A sheet of HfZrS4 (+3% biaxial strain in its plane) was studied in DFT-PBEsol, where its avg. NN distance rNN equals 2.559 Å, its z_max − z_min of the atomic positions equals 2.787 Å, its minimum first-shell coordination distance d_min of Zr equals 2.571 Å and its longest Zr bond length in the first coordination shell equals 2.575 Å. Within DFT (LDA), ordered Ge1.5Si1.5N4 in R3 is found to have an electron effective mass m* of 0.49 m_e. Within GFN1-xTB (tight binding), ordered AlP0.25As0.75 in Amm2 is found to have a Voigt–Reuss–Hill shear modulus of 30.39 GPa and a Hill-averaged Young's modulus of 79.46 GPa. Ge2O5Sb2 in P-3m1 was studied in DFT-r2SCAN, where its density of electronic states g(E) within roughly 0.2 eV on either side of the Fermi level equals 0.084 states/eV per atom.